* RaFAt [P4/nmm]: GGA-PBEsol bulk modulus 29 GPa
* cubic K2YO6I [Fm-3m]: GGA-PBEsol conduction-band effective mass 0.54 mₑ
* Mg4Rh2AuCu [R-3m], neutral Mg vacancy (14-fold site), 32-atom cell, from the pure elements: HSE (remark: doubtful: it includes the strain energy of another functional's geometry) defect formation enthalpy ΔH_f 2.41 eV
* hexagonal Ca3AuIn3SiGe [P-6]: optB88-vdW density of states N(E) averaged over approximately E_F ± 0.4 eV 0.239 states/eV per atom
* ScInTe3 [Cc], Lu substituting for Sc, 1 in 6: GGA-PBEsol (remark: doubtful: it includes the strain energy of another functional's geometry) ΔE_sub -0.11 eV
* Sc2NiIn [P4/mmm], (110) surface, 9.0 Å film: r²SCAN work function Φ 3.77 eV
* rhombohedral Mg2CdHg4Te7 [R3m], neutral magnesium vacancy (site 2 of 2), 42-atom supercell, elemental reference states: r²SCAN defect formation enthalpy ΔH_f 3.71 eV
* In3N2As [Cm], neutral In vacancy (site 6 of 6), 36-atom cell: r²SCAN maximum host-atom displacement Δr_max 2.382 Å